Calculated properties

amorphous SiO2 with 4.1 OH per nm², tetrakis(dimethylamido)hafnium adsorbed on a full inhibitor layer of butylphosphonic acid (bound by BuPO3H2 + OH* → PC4H10O3* + H2O; 3.4 per nm²), less one molecule per cell,, 1.45 nm² cell, gas at 10 Pa | transition-state theory on r2SCAN+rVV10 (remark: not checked against measurements; one patch of a glass that a learned potential made; the slab has a lower form; with estimated vibrations) | log10 θeq of the intact molecule at 250 °C, neglecting reactions: -6.0
a-Si3N4 with an areal density of 4.3 per nm² for NH2 and 4.3 per nm² for NH, Mo(CO)6 adsorbed on a full inhibitor layer of trichloro(propyl)silane (bound by Si(nPr)Cl3 + H* → SiC3H7Cl2* + HCl; 2.6 per nm²), less one molecule per cell,, 1.16 nm² surface unit cell, gas-phase pressure of 10 Pa | transition-state theory on optB88-vdW//r2SCAN+rVV10 (remark: not checked against measurements; one patch of a glass that a learned potential made; the slab has a lower form; with estimated vibrations) | log10 θeq of the intact molecule at 250 °C, neglecting reactions: -6.9
clean Ru(0001), (cyclopentadienyl)trimethoxohafnium adsorbed on a full inhibitor layer of butanethiol (bound by BuSH → C4H9S* + ½ H2; 5.7 per nm²), less one molecule per cell,, 1.57 nm² surface unit cell, gas-phase pressure of 10 Pa | transition-state theory on optB88-vdW//r2SCAN+rVV10 (remark: not checked against measurements; with estimated vibrations) | log10 θeq of the intact molecule at 250 °C, neglecting reactions: -6.3
clean W(110), (cyclopentadienyl)tris(dimethylamido)hafnium adsorbed on a full inhibitor layer of (dimethylamino)trimethylsilane (bound by SiMe3(NMe2) → SiC5H14N* + ½ H2; 2.0 per nm²), less one molecule per cell,, 1.48 nm² surface unit cell, gas-phase pressure of 10 Pa | transition-state theory on r2SCAN+rVV10 (remark: not checked against measurements; with estimated vibrations) | log10 θeq of the intact molecule at 250 °C, neglecting reactions: 0.0
bare Mo(110), H2 adsorbed on a full inhibitor layer of 3-hexyne (bound by hexyne → C6H9* + ½ H2; 3.3 per nm²), 1.54 nm² cell, gas at 10 Pa | transition-state theory on rev-vdW-DF2//r2SCAN+rVV10 (remark: r2SCAN+rVV10 missed its lab check on layers' densities and losses; the reference surface relaxed to a lower form) | log10 θeq of the intact molecule at 250 °C, neglecting reactions: -9.8
amorphous Al2O3 with 7.2 OH per 100 Å² of surface, bis(cyclopentadienyl)dihydridomolybdenum adsorbed on a full inhibitor layer of acetic acid (bound by AcOH + OH* → C2H3O2* + H2O; 5.4 per nm²), less one molecule per cell,, 1.11 nm² surface unit cell, gas-phase pressure of 10 Pa | transition-state theory on r2SCAN+rVV10 (remark: not checked against measurements; one patch of a glass that a learned potential made; the reference layer relaxed to a lower form; the slab has a lower form; with estimated vibrations) | log10 θeq of the intact molecule at 250 °C, neglecting reactions: -6.3
bare TiN(100), MoCl5 adsorbed on a full inhibitor layer of benzenethiol (bound by PhSH → C6H5S* + ½ H2; 2.8 per nm²), 1.78 nm² cell, gas at 10 Pa | transition-state theory on rev-vdW-DF2//r2SCAN+rVV10 (remark: not checked against measurements; with estimated vibrations) | log10 θeq of the intact molecule at 400 °C, neglecting reactions: 0.0
amorphous HfO2 with 6.7 OH per 100 Å² of surface, tetrakis(dimethylamido)hafnium adsorbed on a full inhibitor layer of trimethoxy(phenyl)silane (bound by SiPh(OMe)3 + H* → SiC8H11O2* + CH4O; 2.5 per nm²), less one molecule per cell,, 1.19 nm² surface unit cell, gas-phase pressure of 10 Pa | transition-state theory on rev-vdW-DF2//r2SCAN+rVV10 (remark: not checked against measurements; one patch of a glass that a learned potential made; the reference layer relaxed to a lower form; with estimated vibrations) | log10 θeq of the intact molecule at 250 °C, neglecting reactions: -8.2